Simulation summary

Formula; Space group; System; Theory; Remark; Result
Nb2Ti3N5; No. 139; -; r2SCAN; -; density of states within about 0.2 eV of the Fermi level 0.438 states/eV per atom
HfTi3Si2Ge2; Pm; +2% uniaxial strain along [100], other dimensions held; LDA; -; density of states within about 0.2 eV of the Fermi level 0.301 states/eV per atom
CoAgAl2; No. 123; -; LDA; -; "density of states within about 0.2 eV of the Fermi level 0.371 states/eV per atom; mean Fermi velocity 5.847 10⁵ m/s; spin polarisation near the Fermi level -0.86 %; largest spin moment on one atom 0.483 μB"
Bi2SbSe3; No. 164; -; WC; -; density of states within about 0.2 eV of the Fermi level 0.565 states/eV per atom
HfWO4; No. 119; on the lattice of HfTiO4; RPBE+U; -; density of states within about 0.2 eV of the Fermi level 0.511 states/eV per atom
Cu3Sn; No. 187; on the lattice of Au3Sn; PBE; -; "density of states within about 0.2 eV of the Fermi level 0.368 states/eV per atom; mean Fermi velocity 9.632 10⁵ m/s"
Co3NiSi4; No. 146; -1.5% biaxial strain in the (0001) plane; PBE; -; "density of states within about 0.2 eV of the Fermi level 0.405 states/eV per atom; mean in-plane stress, positive in tension -6.300 GPa"
CuAu-type MgIn; -; -1% biaxial strain in the (110) plane; PBE; -; "density of states within about 0.2 eV of the Fermi level 0.409 states/eV per atom; mean Fermi velocity 12.67 10⁵ m/s; energy relative to the unstrained cell 1.186 meV/atom; mean in-plane stress, positive in tension -0.741 GPa"
TiTaAl6; Cmmm; -3% biaxial strain in the (010) plane; LAK; -; density of states within about 0.2 eV of the Fermi level 0.227 states/eV per atom
CaGe; No. 63; -; r2SCAN; -; "density of states within about 0.2 eV of the Fermi level 0.357 states/eV per atom; mean Fermi velocity 4.237 10⁵ m/s"
PdFeCo3Ni3; No. 99; -; LDA; -; "density of states within about 0.2 eV of the Fermi level 1.216 states/eV per atom; spin polarisation near the Fermi level -68.69 %; largest spin moment on one atom 2.628 μB"
Bi2RuFeO6; No. 146; +1.5% uniaxial strain along [0001]; PBE; -; "density of states within about 0.2 eV of the Fermi level 0.672 states/eV per atom; spin polarisation near the Fermi level 41.85 %; largest spin moment on one atom 3.489 μB; energy relative to the unstrained cell 0.432 meV/atom; uniaxial stress, positive in tension 0.920 GPa"
rock-salt HfC; Fm-3m; +1% biaxial strain in the (110) plane; PBEsol; -; "density of states within about 0.2 eV of the Fermi level 0.144 states/eV per atom; mean in-plane stress, positive in tension 5.380 GPa"
NbMo; Cmmm; +1.5% shear strain between [010] and [100]; LDA; -; "density of states within about 0.2 eV of the Fermi level 0.591 states/eV per atom; mean Fermi velocity 8.124 10⁵ m/s; energy relative to the unstrained cell 0.684 meV/atom; shear stress 0.875 GPa"
Fe2Ni; No. 227; -; WC; -; "density of states within about 0.2 eV of the Fermi level 0.793 states/eV per atom; spin polarisation near the Fermi level -26.90 %; largest spin moment on one atom 2.085 μB; energy relative to the I4/mmm structure 211.5 meV/atom"
HfCo2Si2; No. 139; -; r2SCAN; -; density of states within about 0.2 eV of the Fermi level 0.444 states/eV per atom
Hf3TiC4; No. 65; +4.5% shear strain between [010] and [100]; LDA; -; "density of states within about 0.2 eV of the Fermi level 0.142 states/eV per atom; energy relative to the unstrained cell 12.40 meV/atom; shear stress 7.793 GPa"
ZrTaCN; No. 156; -1.5% biaxial strain in the (0001) plane, other dimensions held; r2SCAN+rVV10; -; "density of states within about 0.2 eV of the Fermi level 0.205 states/eV per atom; mean Fermi velocity 5.549 10⁵ m/s"
Sn4Si3C; No. 6; -; revTPSS; -; density of states within about 0.2 eV of the Fermi level 0.302 states/eV per atom
AlMo3; No. 166; -; BLYP; -; "density of states within about 0.2 eV of the Fermi level 0.838 states/eV per atom; mean Fermi velocity 4.340 10⁵ m/s"
dyscrasite (Ag3Sb); No. 25; -0.8% uniaxial strain along [100]; r2SCAN; -; "density of states within about 0.2 eV of the Fermi level 0.291 states/eV per atom; mean Fermi velocity 8.672 10⁵ m/s; energy relative to the unstrained cell 0.211 meV/atom; uniaxial stress, positive in tension -0.479 GPa"
kesterite-type Cu2NiSnSe4; -; +1% biaxial strain in the (110) plane; PBEsol; -; "density of states within about 0.2 eV of the Fermi level 0.710 states/eV per atom; energy relative to the unstrained cell 1.111 meV/atom; mean in-plane stress, positive in tension 0.848 GPa"
1T-MoS2; -; -; PBE+D3(BJ); -; "density of states within about 0.2 eV of the Fermi level 0.423 states/eV per atom; energy relative to the R3m structure 266.8 meV/atom"
TaAs2; No. 139; -; PBE; -; "density of states within about 0.2 eV of the Fermi level 0.467 states/eV per atom; mean Fermi velocity 8.673 10⁵ m/s; Drude plasma energy (mean over directions) 8.120 eV; Drude plasma energy (in the basal plane) 8.251 eV; Drude plasma energy (along c) 7.851 eV; resistivity times mean free path, ρλ (mean over directions) 7.614 10⁻¹⁶ Ω m²"
MoWO5; No. 107; on the lattice of SnWO5; PBE; -; density of states within about 0.2 eV of the Fermi level 0.447 states/eV per atom
CsBiO3; No. 221; -; BLYP; doubtful; density of states within about 0.2 eV of the Fermi level 0.961 states/eV per atom
WMoN2; No. 25; -2% biaxial strain in the (010) plane; PBE; -; "density of states within about 0.2 eV of the Fermi level 0.517 states/eV per atom; mean Fermi velocity 5.530 10⁵ m/s; energy relative to the unstrained cell 18.14 meV/atom; mean in-plane stress, positive in tension -14.14 GPa"
rock-salt InSe; Fm-3m; -; revPBE+D3(BJ); -; "density of states within about 0.2 eV of the Fermi level 0.483 states/eV per atom; mean Fermi velocity 8.622 10⁵ m/s"
TiOCl; No. 59; -1.5% biaxial strain in the (001) plane; r2SCAN+D3(BJ); -; "density of states within about 0.2 eV of the Fermi level 0.503 states/eV per atom; mean in-plane stress, positive in tension -2.595 GPa"
Hf3Nb2C5; R-3m; at 2.5 GPa; LAK; -; density of states within about 0.2 eV of the Fermi level 0.265 states/eV per atom
Co2InSb; P21; -0.75% uniaxial strain along [001]; PBEsol; doubtful: the average over energy may be far from the value at the Fermi level itself, and can even change the other way; density of states within about 0.2 eV of the Fermi level 0.604 states/eV per atom
CsGaRe2O6; P4/mmm; +1.12% shear strain between [100] and [001]; PBEsol; -; "density of states within about 0.2 eV of the Fermi level 0.567 states/eV per atom; energy relative to the unstrained cell 0.281 meV/atom; shear stress 0.600 GPa"